DFT results

Calculations on a Ga dangling bond (backed by two As and one O) near the interface of Al2O3 on cation-terminated In0.5Ga0.5As(001) (0.5 Å into the In0.5Ga0.5As from interface 1, the upper cation-terminated (001) face of In0.5Ga0.5As against Al2O3, total charge 0, reaction: Ga• + HF → Ga-F + H) with HISS (remark: one path at one site in one model; the released atom ends up bonded, not free; an end point may not be fully relaxed; more than one step, with one saddle converged; not checked against measurements) yield an energy of the transition state relative to the neutral dangling bond alone and HF in the gas of 0.43 eV.